Calculated properties

With OFR2, we obtain for Ga at the Zn position (Ga_Zn) in cubic HfZrZn4 intermetallic (No. 216) (site fraction 1/16) a density of states within about 0.4 eV of the Fermi level of 0.926 states/eV per atom.
Calculations on Zr at the Ti position (Zr_Ti) in tetragonal TiW7 intermetallic (No. 115) (site fraction 1/4) with r2SCAN+SOC yield a density of states within about 0.4 eV of the Fermi level of 0.598 states/eV per atom.